Computed values

Tl3OF (P21/m)
functional: r2SCAN+rVV10
electrons per atom (filled shells, F 2p): 5.6
band centre from the valence band top (filled shells, F 2p): -4.49 eV

AgLiKPS4 (I-4)
functional: r2SCAN meta-GGA
electrons per atom (filled shells, K 3p): 6.0
band centre from the valence band top (filled shells, K 3p): -13.26 eV
electrons per atom (filled shells, Ag 4d): 9.9
band centre from the valence band top (filled shells, Ag 4d): -3.15 eV
electrons per atom (filled shells, P 3p): 2.8
electrons per atom (filled shells, S 3p): 4.8